Computed values

We ran r²SCAN+rVV10 on a free-standing (101) slab of tetragonal (P42/nmc) Hf0.5Zr0.5O2 with 6 cation layers (indexed on a 3.6 × 3.6 × 5.2 Å cell, Hf and Zr in alternate planes, bare, doped with 1 Ce for Hf per 45 Å² cell, dopants in the second cation layer) (remark: not checked against measurements) and found that its solution energy (taking up fluorite CeO2 and giving off monoclinic HfO2) is 0.347 eV per Ce and its change on doping in the vacuum-level step (face near the dopants minus far face) is -0.03 eV.